DFT results

Q: What does r2SCAN+rVV10 give for the reaction N-AlEt2* + N2H4 → N-AlEt(NHNH2)* + C2H6 (co-reactant's ligand exchange; following N-H* + AlEt3 → N-AlEt2* + C2H6; the grafted Al is bonded to one N and one NH2 of the surface) on AlN(10-10) with Al-NH2 and N-H surface groups, one on each top Al and N atom (0.93 nm² supercell)?
A: The length of the new Al-N bond in the product is 1.83 Å.